First-principles data

Crystal, Space group, System, Theory, Remark, Result
MgTi2Ir2(1 0 1), "P4/mbm, #127", film thickness 10.9 Å, HSE06, -, theoretical band gap Eg 0.00 eV
Ca6TaO8, I4/mmm, "N substituting for O (6-fold site), 1 in 16", HISS, -, D(E) averaged from about 0.4 eV below to about 0.4 eV above EF 0.237 states/eV per atom
La3Al4Ge2(0 1 0), "C2/m, #12", film thickness 8.6 Å, v2-sregTM, -, workfunction 3.91 eV
Fe3Co8Pd2, C2/m, -, EAM (force field), -, modulus of rigidity (Hill average) 49.16 GPa; modulus of elasticity (Hill average) 133.9 GPa; highest zone-center phonon frequency of the computed cell 274.3 1/cm; νH 0.362; longitudinal sound velocity vl (polycrystalline) 4.989 km s⁻¹; polycrystalline transverse sound velocity 2.322 km s⁻¹
Si, P21/m, "(010) surface, 9.6 Å film, hydrogen-capped", LDA, -, electron affinity (EA) 3.47 eV
Hf2ZrTiN4(0 1 0), "C2/m, #12", film thickness 4.7 Å, PBEsol, -, γ_surf 3.08 J/m2
TlInSe, -, "(100)-cut slab, ca. 11 Å thick, in the ordered crystal's own setting, outermost Tl sites occupied by K", vdW-DF2, -, electron affinity (EA) 1.71 eV
chalcopyrite CuInS2, "I-42d, #122", "Ta incorporated on the In sublattice, 1 out of 8", PBEsol, "doubtful: the moment doesn't fit the electron count, so bands are partly filled on this k-mesh", M_tot per cell 1.778 μB; highest spin magnetic moment among all atomic sites 0.745 μB